{"formula": "Ge2SbScSe5", "case": "freestanding sheet, -2% biaxial strain in its plane", "xc": "r²SCAN", "remark": "doubtful", "electron affinity [eV]": 3.8}
{"formula": "PbSnI6", "sg": "R3", "xc": "PBE+D3(BJ)", "formation energy [eV per atom]": -0.8}